Computed values

RPA@r²SCAN gives CSe₂ (space group Cmce) (at 2 GPa) an enthalpy relative to the P42/mnm structure of -28.95 meV/atom.